Simulation summary

Task: estimate the r2SCAN result for a sheet of MgCl2 (+1% biaxial strain in its plane).
Answer: frequency of the lowest Γ-point optical mode (negative values denote imaginary frequencies) 156.9 1/cm

Q: What does r2SCAN+rVV10 give for CuSn3O4 in No. 99?
A: The computed bandgap energy is 0.0 eV.

Q: What does PBEsol give for Ti7GaN2 in No. 225?
A: The Poisson's ratio (Hill) is 0.304, the polycrystalline longitudinal sound velocity is 7.329 km s⁻¹, the polycrystalline transverse sound velocity is 3.886 km s⁻¹ and the Debye temperature ΘD from the average sound velocity is 539.7 K.

Q: What does evGW0@r2SCAN give for Y6ScInN8 in P2/m (-0.8% uniaxial strain along [100])?
A: The computed direct gap Eg,dir is 1.092 eV.